First-principles data

With TM, we obtain for N7NbTi4Zr2 (space group R-3m) a near-Fermi-level density of states (DOS, window half-width ≈ 0.4 eV) of 0.402 states/eV per atom.

Calculations on ordered In0.4Al0.6P0.4As0.6 (space group Imm2) with DFT-PBEsol (remark: doubtful) yield a static relative permittivity of 13.1.

With HSE12, we obtain for the Ir2Sc3Zn (101) surface (space group P4/mmm) (12.1 Å thin film) a calculated Eg of 0.00 eV.

Calculations on Mg3Se4Sn (space group I-42m) with SCAN+rVV10 yield a heat of formation of -1.05 eV/atom.

With PET-MAD-S 1.6 (machine-learned potential), we obtain for MoNb8 (space group I4/mmm) a cell volume per atom of 18.0 Å³/atom.

With DFT-r2SCAN, we obtain for Al3Co3Li3Nb2V (space group Cc) a polycrystalline shear modulus in the Voigt-Reuss-Hill approximation of 89.45 GPa, a modulus of elasticity (Hill average) of 220.4 GPa, a Voigt-Reuss-Hill Poisson ratio ν_VRH of 0.232, a longitudinal sound velocity vl (polycrystalline) of 6.820 km s⁻¹, an aggregate shear-wave velocity VS of 4.028 km s⁻¹ and a Debye temperature (elastic) of 566.0 K.

Calculations on S substituting for C in Zr4CN3 (space group P4/mmm) (1 in 4) with DFT-r2SCAN yield a near-Fermi-level density of states (DOS, window half-width ≈ 0.4 eV) of 0.298 states/eV per atom.

With DFT-r2SCAN, we obtain for the (110) surface of TaB2 (space group I41/amd) (11.2 Å film) a surface formation energy of 1.76 J/m2.

Calculations on CaCu2In (space group Pmma) with r2SCAN+D4 yield a calculated Eg of 0.00 eV.

With DFT-PBEsol, we obtain for LaP2 (space group Cc) a heat of formation of -1.14 eV/atom.

With DFT-r2SCAN, we obtain for CrO3Sc (space group Pnma) (remark: not the ground state) a net spin moment of 0.60 μ_B/atom.

With r2SCAN+rVV10, we obtain for Se on the O site (site 3 of 3) in La3O3Sn (space group P-1) (1 in every 12 substituted) (remark: doubtful: it includes the strain energy of another functional's geometry) a substitution energy E_sub of 3.11 eV.

Calculations on MgPdSi2Sr (space group I-4m2) with TM yield a near-Fermi-level density of states (DOS, window half-width ≈ 0.4 eV) of 0.352 states/eV per atom.

With DFT-PBEsol, we obtain for the AsFeO4 (100) surface (space group Pmn21) (8.7 Å thin film) (remark: not the ground state) an IP of 6.75 eV.

With DFT-HSE06, we obtain for the CaPt4Sn2Y (11-20) surface (space group P-6m2) (4.5 Å thin film) a work function of 3.74 eV.

With DFT-HSE06, we obtain for the (110) surface of CoPtNi3 (space group I4mm) (7.3 Å film) (remark: doubtful) a work function of 4.60 eV.